Simulation summary

Q: What does r2SCAN give for tetragonal La2Ir4ZnGa3 [P-4m2, no. 115]?
A: The ε2 at 3 eV excluding the intraband (Drude) term is 16 and the ε2 at 5 eV excluding the intraband (Drude) term is 7.0.

Task: estimate the r2SCAN+rVV10 result for monoclinic Ge2SiF8 [C2/m, no. 12].
Answer: Ge 4s PDOS per atom integrated over occupied states 1.8, occupied Ge 4s band center relative to the valence band maximum -3.51 eV, Ge 4p PDOS per atom integrated over occupied states 0.9, occupied Ge 4p band center relative to the valence band maximum -3.72 eV, Si 3p PDOS per atom integrated over occupied states 0.7 and occupied Si 3p band center relative to the valence band maximum -5.93 eV

Task: estimate the r2SCAN result for orthorhombic Ca3Ir [Pnma, no. 62].
Answer: DOS at EF with SOC 0.41 per eV per atom and SOC-corrected cohesive energy 3.46 eV atom⁻¹

Task: estimate the r2SCAN+rVV10 result for tetragonal Ca4Pd3Sb8 [P-4m2, no. 115].
Answer: plasma energy ħω_p 4.59 eV, rms Fermi velocity ⟨v_F²⟩^(1/2) 6.52 ×10⁵ m/s, ρ0 × λ 17.1 ×10⁻¹⁶ Ω m², minimum plasma energy ħω_p 1.60 eV, maximum plasma energy ħω_p 5.51 eV and resistivity × MFP along the best axis 12.2 ×10⁻¹⁶ Ω m²

Task: estimate the r2SCAN+U result for Na3Li3Cr2F12 [Ia-3d].
Answer: valence band edge splitting ΔEv between spin channels 2.26 eV and conduction band edge splitting ΔEc between spin channels 0.84 eV

Q: What does r2SCAN give for monoclinic Ca2Cu2Ga3 [C2/m, no. 12]?
A: The plasma energy ħω_p is 4.62 eV, the rms Fermi velocity ⟨v_F²⟩^(1/2) is 6.55 ×10⁵ m/s, the ρ0 × λ is 16.7 ×10⁻¹⁶ Ω m², the minimum plasma energy ħω_p is 3.93 eV, the maximum plasma energy ħω_p is 5.18 eV and the resistivity × MFP along the best axis is 13.4 ×10⁻¹⁶ Ω m².

Q: What does r2SCAN give for tetragonal CrCo2GaC [P4/mmm, no. 123]?
A: The plasma energy ħω_p is 3.51 eV, the rms Fermi velocity ⟨v_F²⟩^(1/2) is 2.89 ×10⁵ m/s, the ρ0 × λ is 13.1 ×10⁻¹⁶ Ω m², the minimum plasma energy ħω_p is 3.08 eV, the maximum plasma energy ħω_p is 4.25 eV and the resistivity × MFP along the best axis is 9.42 ×10⁻¹⁶ Ω m².

Q: What does r2SCAN give for tetragonal Zr5Nb2 [I4/mmm, no. 139]?
A: The ε2 at 3 eV excluding the intraband (Drude) term is 16 and the ε2 at 5 eV excluding the intraband (Drude) term is 10.

Q: What does r2SCAN give for monoclinic BaYAgO3 [P21/m, no. 11]?
A: The E_hull is 62 meV atom⁻¹, the cohesive energy is 5.50 eV atom⁻¹ and the density ρ is 5.70 g/cm^3.

Task: estimate the r2SCAN result for monoclinic RbK2GdF6 [C2/m, no. 12].
Answer: principal component of the electric field gradient at the rubidium site -3.49 ×10²¹ V/m², quadrupole asymmetry parameter for rubidium 0.43, Rb quadrupolar coupling constant CQ (absolute value) 11.3 MHz, maximum rubidium nuclear quadrupole resonance (NQR) frequency 5.80 MHz, principal component of the electric field gradient at the potassium site -1.71 ×10²¹ V/m² and quadrupole asymmetry parameter for potassium 0.89

Q: What does r2SCAN give for monoclinic Li2PbPuS4 [P2/m, no. 10]?
A: The separation of the two highest valence bands in the VBM spin channel is 0.23 eV.

Q: What does r2SCAN give for orthorhombic Ba2TaOS3 [Immm, no. 71]?
A: The DOS at EF with SOC is 0.19 per eV per atom.

Task: estimate the r2SCAN result for LaRhPd2Al4 [R-3m].
Answer: plasma energy ħω_p 4.22 eV, rms Fermi velocity ⟨v_F²⟩^(1/2) 5.49 ×10⁵ m/s, ρ0 × λ 16.0 ×10⁻¹⁶ Ω m², minimum plasma energy ħω_p 3.04 eV, maximum plasma energy ħω_p 4.70 eV and resistivity × MFP along the best axis 13.5 ×10⁻¹⁶ Ω m²

Task: estimate the r2SCAN+rVV10 result for monoclinic Y6BiSb3Se2 [C2/m, no. 12].
Answer: ε2 at 3 eV excluding the intraband (Drude) term 9.5 and ε2 at 5 eV excluding the intraband (Drude) term 9.5

Task: estimate the r2SCAN result for monoclinic LiEu2Fe2N3 [C2/c, no. 15].
Answer: average volume per atom 14.3 A^3/atom

Q: What does r2SCAN give for hexagonal Zr6FeAl2H10 [P-62c, no. 190]?
A: The Zr 4d PDOS per atom integrated over occupied states is 3.1, the barycentre of the filled part of the Zr 4d band referenced to the Fermi energy is -2.86 eV, the Fe 3d PDOS per atom integrated over occupied states is 6.9, the barycentre of the filled part of the Fe 3d band referenced to the Fermi energy is -2.14 eV, the Al 3p PDOS per atom integrated over occupied states is 2.3 and the barycentre of the filled part of the Al 3p band referenced to the Fermi energy is -2.27 eV.